DFT results

Q: What does hybrid DFT (HSE06) give for the point defect Cd_Zr in ferroelectric orthorhombic zirconia (using elemental reference phases for the atomic chemical potentials) (remark: a hybrid suits this metal reservoir poorly; not checked against measurements)?
A: The energy of defect formation with the Fermi level at the gap centre is 7.84 eV, the preferred defect charge q with the electron chemical potential at mid-gap is -2 e, the E_form at the VBM (q = 0) is 10.95 eV and the E_form at the VBM (q = -2) is 13.37 eV.

Task: estimate the hybrid DFT (HSE06) result for interstitial Ti in 4H-SiC (P63mc) (with the pure elements as reservoirs) (remark: a lower state may be missing; a hybrid suits this metal reservoir poorly; not checked against measurements).
Answer: energy of defect formation with the Fermi level at the gap centre 5.53 eV, preferred defect charge q with the electron chemical potential at mid-gap 2 e, E_form at the VBM (q = +4) 1.44 eV, E_form at the VBM (q = +3) 1.66 eV, E_form at the VBM (q = +2) 2.39 eV and E_form at the VBM (q = +1) 4.28 eV

Q: What does hybrid DFT (HSE06) give for the point defect Zr_Si in zinc-blende Ge₀.₅Si₀.₅ (using elemental reference phases for the atomic chemical potentials) (remark: a hybrid suits this metal reservoir poorly; not checked against measurements)?
A: The energy of defect formation with the Fermi level at the gap centre is 1.99 eV, the preferred defect charge q with the electron chemical potential at mid-gap is 0.00 e and the E_form at the VBM (q = 0) is 1.99 eV.

Q: What does r2SCAN with HSE06 band edges give for the point defect Gd_Si in α-silicon nitride (P31c, #159) (6c Wyckoff site, 4 N neighbors at an average of 1.74 Å, chemical potentials referenced to the elemental phases (Δμi = 0)) (remark: not converged with the cell's size; the guest's 4f shell is frozen; not checked against measurements)?
A: The energy of defect formation with the Fermi level at the gap centre is 2.04 eV and the preferred defect charge q with the electron chemical potential at mid-gap is -1 e.